Computed values

- F in a subsurface interstice of the Mo/Si-terminated tetragonal MoSi₂(110) slab, F adlayer at 5.6 at./nm² (3 at./cell), most weakly held atom buried at its energetically preferred site 2.15–4.3 Å down, rest of the layer still on the surface: rev-vdW-DF2 (remark: run without spin, though it may be magnetic; metastable, as a structure with a displaced host atom lies over 1 eV lower) frozen-host frequency of the lowest-lying of the three vibrational modes of the fluorine atom 302 1/cm, middle of the three vibrational frequencies of F (host atoms fixed) 322 1/cm, highest of the three vibrational frequencies of F (host atoms fixed) 378 1/cm